Simulation summary

DFT-LDA gives perovskite SrTiO3 with 1 Sr replaced by La and 1 Ti by Al in a supercell of 4 formula units (lowest-energy configuration found, (001) film under -2% biaxial strain, space group P2, pseudocubic axes with a ≤ b, single domain, constant strain, 0 K) (remark: the same calculation in r2SCAN+rVV10 missed its lab check; for one orientation of the dopants; omits the quantum motion that keeps real SrTiO3 non-polar) a permittivity between fields of ±1 MV/cm (normal to the film) of 66.2, a polarization induced by 1 MV/cm (normal to the film, in the stiffer sense) of 5.72 μC/cm² and an energy density stored at 1 MV/cm (normal to the film, in the stiffer sense) of 2.78 J/cm³.

r2SCAN+rVV10 predicts that single Ca atom on freestanding monolayer h-BN with one N vacancy (deposited from above, final relaxed position) has a Bader charge of Ca of 0.87 e, a Hirshfeld moment of Ca of 0.78 μB, a net spin moment of 1 μB, a shortest Ca-B distance of 2.57 Å and a shortest Ca-N distance of 2.62 Å.